Calculated properties

[DFT (r2SCAN)] a-InGaZnO4 at a low density of 5.24 g/cm³, O atom (bonded to 2 Ga and 1 Zn; 2.76 Å from the defect) at an O vacancy holding one H (charge +1; as H on metal; the missing O was bonded to 1 Ga and 2 Zn; nearest metals Ga at 1.6 Å, Zn at 2.0 Å, Zn at 2.1 Å, Zn at 3.4 Å and Ga at 3.6 Å) (remark: such values missed their lab check; a learned potential made the glass): oxygen-17 quadrupolar coupling C_Q = 5.35 MHz, electric field gradient asymmetry parameter = 0.62
[HSE06 on r²SCAN geometries] amorphous oxide of In and Ga in the atomic ratio 1:2, O atom (bonded to 2 In and 2 Ga at 2.07 to 2.14 Å), quenched structure 1, no defects (remark: such values missed their lab check; a learned potential made the glass; the sign means little, as η is near 1): oxygen-17 quadrupolar coupling C_Q = -1.89 MHz